crystal; theory; remark; refractive index n at λ = 1550 nm
a-Ge–Sb–Se (18 at.% Ge, 42 at.% Sb and 40 at.% Se); r2SCAN with HSE06's shift; a learned potential made the glass; 4.327
a-Ge–Te (41 at.% Ge and 59 at.% Te); r2SCAN with HSE06's shift; a learned potential made the glass; 4.578
a-Ge–As–Se (18 at.% Ge, 40 at.% As and 42 at.% Se); r2SCAN with HSE06's shift; a learned potential made the glass; 3.094
a-As–Se–S (8 at.% As, 9 at.% Se and 83 at.% S); r2SCAN with HSE06's shift; a learned potential made the glass; 2.197
a-Ge–Se–S (42 at.% Ge, 30 at.% Se and 28 at.% S); r2SCAN with HSE06's shift; a learned potential made the glass; 2.746
amorphous As31Se58Te11; r2SCAN with HSE06's shift; a learned potential made the glass; 3.005
amorphous Ge37Sb24S39; r2SCAN with HSE06's shift; a learned potential made the glass; 4.237
a-Ge–Te–Se (40 at.% Ge, 38 at.% Te and 22 at.% Se); r2SCAN with HSE06's shift; a learned potential made the glass; 3.895
amorphous As44Te56; r2SCAN with HSE06's shift; a learned potential made the glass; 4.513
a-Ge–Te–S (34 at.% Ge, 45 at.% Te and 21 at.% S); r2SCAN with HSE06's shift; a learned potential made the glass; 3.766
amorphous Ge34As20Se46; r2SCAN with HSE06's shift; a learned potential made the glass; 3.129
amorphous Ge40Te34Se26; r2SCAN with HSE06's shift; a learned potential made the glass; 3.741
a-As–Te–Se (18 at.% As, 38 at.% Te and 44 at.% Se); r2SCAN with HSE06's shift; a learned potential made the glass; 3.738
a-Ge–Te–Se (9 at.% Ge, 37 at.% Te and 54 at.% Se); r2SCAN with HSE06's shift; a learned potential made the glass; 3.512
amorphous In8Se80S12; r2SCAN with HSE06's shift; a learned potential made the glass; 2.724
amorphous Ga10Te55S35; r2SCAN with HSE06's shift; a learned potential made the glass; 4.046
amorphous phosphorus-tellurium (10 at.% P and 90 at.% Te); r2SCAN with HSE06's shift; a learned potential made the glass; 5.085
amorphous Si48Se32Te20; r2SCAN with HSE06's shift; a learned potential made the glass; 2.676
a-As–Te–Se (14 at.% As, 27 at.% Te and 59 at.% Se); r2SCAN with HSE06's shift; a learned potential made the glass; 3.422
a-Ge–Te–Se–S (14 at.% Ge, 34 at.% Te, 30 at.% Se and 22 at.% S); r2SCAN with HSE06's shift; a learned potential made the glass; 3.126
amorphous In8Sb7Te61Se24; r2SCAN with HSE06's shift; a learned potential made the glass; 4.435
a-Ge–Sb–Se (19 at.% Ge, 50 at.% Sb and 31 at.% Se); r2SCAN with HSE06's shift; a learned potential made the glass; 4.887
a-Ge–Si–Te (29 at.% Ge, 37 at.% Si and 34 at.% Te); r2SCAN with HSE06's shift; a learned potential made the glass; 4.175
a-Ge–Se (12 at.% Ge and 88 at.% Se); r2SCAN with HSE06's shift; a learned potential made the glass; 2.534
a-Ge–Sb–Te (8 at.% Ge, 16 at.% Sb and 76 at.% Te); r2SCAN with HSE06's shift; a learned potential made the glass; 4.893